Calculated properties

Task: estimate the r²SCAN+rVV10 result for a (0001) slab of Y₂AgInTe₄ in R3m (remark: may be polar).
Answer: surface energy 0.52 J/m2

Q: What does r2SCAN meta-GGA give for a (11-22) slab of Hf₆CN in P-31c?
A: The surface energy is 2.09 J/m2.

Task: estimate the r2SCAN meta-GGA result for a (11-20) slab of BaW₆Br₁₁Cl₃ in R3.
Answer: surface energy 0.19 J/m2

Q: What does r2SCAN meta-GGA give for a (100) slab of rutile germanium(IV) oxide?
A: The surface energy is 1.19 J/m2.